Calculated properties

When ordered Ba0.5Sr0.5SeO4 (space group #164) is calculated with PBEsol, the incompressibility is 48 GPa. When ZrZnPbAl (space group #47) is calculated with HSE06, the electronic density of states near the Fermi level (within about 0.2 eV) is 0.355 states/eV per atom. When InTlCl6 (space group #148) is calculated with PBEsol, the formation energy from the elements is -0.9 eV/atom. When LaAgC (space group #129) is calculated with MACE-MPA-0 (machine-learned potential), the lowest zone-center optical phonon frequency (negative if imaginary) is -126.2 cm^-1.